Simulation summary

PBEsol run on MnAl (space group Pm-3m) finished: average DOS within approximately ±0.2 eV of the Fermi level = 0.998 states/eV per atom, ⟨v_F⟩ = 2.685 10⁵ m/s, spin polarisation near the Fermi level = -81.89 %, largest local magnetic moment (spin contribution) = 1.806 Bohr magnetons [experiment: MnAl (τ, P4/mmm): ordered moment 1.94 μB (for Mn)]
PW91 run on L12 Al3Lu (space group #221) finished: average DOS within approximately ±0.2 eV of the Fermi level = 0.347 states/eV per atom
LDA run on In (space group Pm-3m) finished: average DOS within approximately ±0.2 eV of the Fermi level = 0.513 states/eV per atom, ⟨v_F⟩ = 13.72 10⁵ m/s, elastic stiffness constant C11 = 108.2 GPa, elastic stiffness constant C12 = 14.10 GPa, elastic stiffness constant C44 = -5.11 GPa
r2SCAN run on Pt2Ni2Ga3Al3 (space group Pm), +3% biaxial strain in the (001) plane, other dimensions held finished: average DOS within approximately ±0.2 eV of the Fermi level = 0.219 states/eV per atom